First-principles data

Q: What does LAK on r²SCAN geometries give for an In atom (neighbours O at 2.05, 2.12, 2.18 and 2.19 Å; H at 1.72 Å; nearest metal In at 3.02 Å; 1.72 Å from the defect) at an O vacancy holding one H (charge 0; as H on metal; the missing O was bonded to 3 In and 1 Ga; nearest metals Ga at 1.6 Å, In at 2.3 Å, In at 2.5 Å, In at 3.6 Å and Ga at 3.8 Å) in amorphous In-Ga-Zn oxide (In:Ga:Zn = 3:1:1) (remark: a learned potential made the glass; it may ionize in a larger cell; this form is never the stable one in HSE06)?
A: The integrated s spin density within the atom's PAW sphere is -0.006 electrons, the atomic p spin population (PAW sphere) is 0.000 electrons and the d-projected spin population within the atomic PAW sphere is 0.008 electrons.

Q: What does PBE0-D3(BJ)//ωB97X-D3(BJ) give for dissociative electron attachment to gas-phase BH2(CF3) yielding H⁻ and BH(CF3) (remark: not checked against measurements)?
A: The thermodynamic threshold energy at 0 K is 3.80 eV.

Task: estimate the DFT-HSE06 result for Fe on Zn's site in zinc-blende ZnSe (space group F-43m) (with the pure elements as reservoirs) (remark: a hybrid suits this metal reservoir poorly; not checked against measurements).
Answer: formation energy with the Fermi level at midgap 0.41 eV, lowest-formation-energy charge state at midgap 0.00 e, defect formation energy at the valence band maximum (q = +1) 0.11 eV and defect formation energy at the valence band maximum (q = 0) 0.41 eV

Task: estimate the RPBE//rev-vdW-DF2 result for the reaction Ta(Cp)* → Ta* + (Cp)* on N-terminated ε-TaN(10-11) (remark: this method puts whole depositions too far uphill).
Answer: reaction energy relative to isolated adsorbed species, without coadsorbate interactions 1.94 eV

Q: What does BEEF-vdW on rev-vdW-DF2 geometries give for an ordered monolayer of the phosphonic acid C12H24F3O3P (R-PO(OH)2 → RPO3H* + ½ H2, R = 12,12,12-trifluorododecyl) on pristine Ru(0001) (molecules packed at 3.17 per nm², 1 to a cell) (remark: this kind of calculation missed its lab check; such changes were mostly too negative)?
A: The work function difference (coated minus uncoated) is -1.39 eV.

Q: What does rev-vdW-DF2//r²SCAN+rVV10 give for the reaction SiH2* → SiH* + H* (decomposition of an adsorbed fragment; the group's H moves to a surface Si atom that is two bonds from its site) bridging the two atoms of one dimer (Si and Si) on otherwise clean Si(001)-2×1 under −3.0% in-plane strain (surface cell area 2.22 nm²) (remark: not checked against measurements; the path was followed in a higher electronic state)?
A: The reaction energy is 0.22 eV.

Task: estimate the rev-vdW-DF2 result for Mo in place of one Ni atom 3.8 Å below the Ni-terminated δ-Ni2Si(100) surface (axes b < a < c) (remark: this method missed its lab check on pure metals; the clean slab may be magnetic).
Answer: Mo_Ni defect formation energy (μ_Mo from solid Mo, μ_Ni from ferromagnetic bulk Ni) 1.39 eV

Q: What does DFT-r2SCAN give for vacant O site near the junction of Si4O5N2 with the (001) surface of Si (0.3 Å into the amorphous Si4O5N2 from interface 1, total charge 0, reaction: Si-Si + H2O → Si-OH + H-Si) (remark: one path at one site in one model; an end point may not be fully relaxed; more than one step, with one saddle converged; the path dips below its end; not checked against measurements)?
A: The activation energy for the reverse reaction, E_a,r is 0.85 eV.

Q: What does LAK on r²SCAN geometries give for an O atom (bonded to 2 In and 1 Ga at 1.88 to 2.16 Å) in amorphous InGaZnO4 of low density (5.24 g/cm³) (defect-free, quenched sample 8) (remark: such values missed their lab check; a learned potential made the glass)?
A: The C_Q (e²qQ/h) of ¹⁷O is 3.20 MHz.

Task: estimate the PBEsol + Boltzmann transport with a constant mean free path result for V2HfH4 (space group I41/a) (at the r2SCAN equilibrium geometry) (remark: the same calculation in r2SCAN missed its lab check).
Answer: normal Hall coefficient at 295 K (low field along a, negative for n-type conduction) 1.24 ×10⁻¹⁰ m³/C, ordinary weak-field Hall coefficient at 295 K with the field along the c axis (negative for electron-like carriers) -2.52 ×10⁻¹⁰ m³/C and direction-averaged ordinary low-field Hall coefficient R_H at 295 K (negative for electrons) -0.015 ×10⁻¹⁰ m³/C

Task: estimate the DFT-r2SCAN result for a Zn atom (bonded to 4 O; 2.77 Å from the defect) at interstitial H (charge -1; as H on metal; nearest metals In at 1.8 Å, Zn at 2.1 Å, In at 2.6 Å, Zn at 2.8 Å and In at 3.0 Å) in a-InGaZnO (In:Ga:Zn = 4:1:1) (remark: such values missed their lab check; a learned potential made the glass; usually not the lowest form at this charge).
Answer: ⁶⁷Zn NQCC (C_Q) 17.8 MHz and EFG asymmetry parameter η 0.36

Q: What does transition-state theory on ωB97M-V//r²SCAN+rVV10 give for the reaction [C4H10O3P]H* + HfCp(NMe2)3 → [C4H10O3P]Hf(C5H5)(NMe2)2* + HNMe2 (HfCp(NMe2)3 = (cyclopentadienyl)tris(dimethylamido)hafnium) at a full inhibitor layer of butylphosphonic acid (bound by BuPO3H2 + OH* → PC4H10O3* + H2O; 3.3 per nm²) on non-crystalline HfO2 with 6.7 surface OH groups per square nanometer (1.19 nm² supercell, gas pressure 10 Pa) (remark: not checked against measurements; from a constrained structure, not a true saddle; one patch of a glass that a learned potential made; the top may be a constrained point on the way into the layer; with estimated vibrations)?
A: The log10 of the net turnover frequency in s⁻¹ at 150 °C, neglecting competing reactions is 2.4, the log10 of the net turnover frequency in s⁻¹ at 250 °C, neglecting competing reactions is 0.6 and the log10 of the net turnover frequency in s⁻¹ at 350 °C, neglecting competing reactions is -0.7.